DFT results

SevenNet-0+D3(BJ) (machine-learned potential) predicts that beta-gallium oxide has a Voigt–Reuss–Hill shear modulus of 64.29 GPa and a Young's modulus (Voigt–Reuss–Hill average) of 169.9 GPa. In experiments on it, the shear modulus is 88 GPa (β, Voigt average from measured single-crystal stiffnesses) and the Young's modulus is 261 GPa (β, single crystal, nanomechanical resonators).
SevenNet-0 (machine-learned potential) predicts that Fe2Pt3CoNi2 [Pmm2] has a Voigt–Reuss–Hill shear modulus of 49.96 GPa, a Young's modulus (Voigt–Reuss–Hill average) of 135.5 GPa, a Voigt-Reuss-Hill Poisson ratio ν_VRH of 0.356, an isotropic aggregate VP of 4.001 km s⁻¹, a shear sound speed (polycrystalline) of 1.893 km s⁻¹ and a Debye temperature from elastic constants of 269.7 K.
SevenNet-l3i5 (machine-learned potential) predicts that Ba₂CoO₆Ta [P4/mmm, tetragonal] has a Voigt–Reuss–Hill shear modulus of 67.72 GPa, a Young's modulus (Voigt–Reuss–Hill average) of 170.1 GPa, a stiffness matrix element C11 of 243.8 GPa, a stiffness matrix element C12 of 108.9 GPa, a stiffness matrix element C13 of 75.70 GPa and a stiffness matrix element C33 of 120.4 GPa.
PET-OMAD-S (machine-learned potential) gives WMo3N4 [P2/m] a Voigt–Reuss–Hill shear modulus of 202.9 GPa, a Young's modulus (Voigt–Reuss–Hill average) of 510.7 GPa, a Voigt-Reuss-Hill Poisson ratio ν_VRH of 0.258, an isotropic aggregate VP of 7.475 km s⁻¹, a shear sound speed (polycrystalline) of 4.267 km s⁻¹ and a Debye temperature from elastic constants of 659.0 K.
SevenNet-0 (machine-learned potential) predicts that CuIn₅Ni₄ [P4/m, tetragonal] has a Voigt–Reuss–Hill shear modulus of 13.24 GPa, a Young's modulus (Voigt–Reuss–Hill average) of 38.33 GPa, a stiffness matrix element C11 of 142.2 GPa, a stiffness matrix element C12 of 103.8 GPa, a stiffness matrix element C13 of 119.7 GPa and a stiffness matrix element C33 of 131.8 GPa.
PET-OMat-S (machine-learned potential) gives GeNiSTe [R3m, rhombohedral] a Voigt–Reuss–Hill shear modulus of 28.99 GPa, a Young's modulus (Voigt–Reuss–Hill average) of 76.14 GPa, a stiffness matrix element C11 of 109.8 GPa, a stiffness matrix element C12 of 44.24 GPa, a stiffness matrix element C13 of 54.80 GPa and a stiffness matrix element C33 of 86.10 GPa.
EAM (force field) predicts that Al₂CoNi [Fm3̄m, cubic] has a Voigt–Reuss–Hill shear modulus of 27.00 GPa, a Young's modulus (Voigt–Reuss–Hill average) of 75.21 GPa, a stiffness matrix element C11 of 123.2 GPa, a stiffness matrix element C12 of 113.4 GPa, a stiffness matrix element C44 of 68.30 GPa and a Voigt-Reuss-Hill Poisson ratio ν_VRH of 0.393.
GFN1-xTB (tight binding) predicts that Ge₅PbSi₄ [I4̄m2, tetragonal] has a Voigt–Reuss–Hill shear modulus of 30.95 GPa, a Young's modulus (Voigt–Reuss–Hill average) of 80.79 GPa, a stiffness matrix element C11 of 116.1 GPa, a stiffness matrix element C12 of 36.28 GPa and a stiffness matrix element C13 of 53.98 GPa.
PET-OMat-S (machine-learned potential) predicts that Ge₃Nb [Pm3̄n, cubic] has a Voigt–Reuss–Hill shear modulus of 38.66 GPa, a Young's modulus (Voigt–Reuss–Hill average) of 104.1 GPa, a stiffness matrix element C11 of 216.2 GPa, a stiffness matrix element C12 of 61.76 GPa, a stiffness matrix element C44 of 23.38 GPa and a Voigt-Reuss-Hill Poisson ratio ν_VRH of 0.347.
PET-OMAD-S (machine-learned potential) gives ordered SrHf₀.₅Zr₀.₅O₃ [Fm3̄m, cubic] (at 5 GPa) a Voigt–Reuss–Hill shear modulus of 99.52 GPa, a Young's modulus (Voigt–Reuss–Hill average) of 252.9 GPa, a stiffness matrix element C11 of 384.9 GPa, a stiffness matrix element C12 of 83.07 GPa and a stiffness matrix element C44 of 74.85 GPa.
MACE-MPA-0 (machine-learned potential) gives Ba₄O₁₂SnZr₃ [P4/mmm, tetragonal] a Voigt–Reuss–Hill shear modulus of 83.85 GPa, a Young's modulus (Voigt–Reuss–Hill average) of 210.6 GPa, a stiffness matrix element C11 of 270.1 GPa, a stiffness matrix element C12 of 79.15 GPa, a stiffness matrix element C13 of 80.17 GPa and a stiffness matrix element C33 of 272.8 GPa.
SevenNet-l3i5 (machine-learned potential) predicts that Ni₃Pb₂PtSi₂ [Pm, monoclinic] has a Voigt–Reuss–Hill shear modulus of 25.90 GPa and a Young's modulus (Voigt–Reuss–Hill average) of 70.52 GPa.
SevenNet-l3i5 (machine-learned potential) predicts that AuGe₈Hg [C222, orthorhombic] has a Voigt–Reuss–Hill shear modulus of 9.23 GPa and a Young's modulus (Voigt–Reuss–Hill average) of 26.27 GPa.
Stillinger-Weber (force field) predicts that ordered Cd₀.₂₅Zn₀.₇₅S₀.₅Se₀.₅ [R3m, rhombohedral] has a Voigt–Reuss–Hill shear modulus of 33.42 GPa, a Young's modulus (Voigt–Reuss–Hill average) of 86.98 GPa, a stiffness matrix element C11 of 119.8 GPa, a stiffness matrix element C12 of 48.50 GPa, a stiffness matrix element C13 of 48.47 GPa and a stiffness matrix element C33 of 126.7 GPa.
PET-OMAD-S (machine-learned potential) predicts that ordered In₀.₅Al₀.₅Tl₂Sb₃ [Cm, monoclinic] has a Voigt–Reuss–Hill shear modulus of 17.14 GPa, a Young's modulus (Voigt–Reuss–Hill average) of 44.90 GPa, a Voigt-Reuss-Hill Poisson ratio ν_VRH of 0.310, an isotropic aggregate VP of 3.045 km s⁻¹, a shear sound speed (polycrystalline) of 1.599 km s⁻¹ and a Debye temperature from elastic constants of 162.9 K.
MACE-MPA-0 (machine-learned potential) gives Cu₃In₂Li [P6̄m2, hexagonal] a Voigt–Reuss–Hill shear modulus of 8.11 GPa, a Young's modulus (Voigt–Reuss–Hill average) of 23.16 GPa and a ΔE vs. P3̄m1 order of -7.119 meV atom⁻¹.